{"compound": "cubic Cu", "space_group": "No. 225", "system": "pair of substitutional aluminum (replacing copper) and interstitial boron atoms, 108-site supercell, pair separation 3.17 Å, 3 common host neighbors, B coordinated by 6 Cu", "method": "r²SCAN", "nearest B–Cu separation [Å]": 1.94}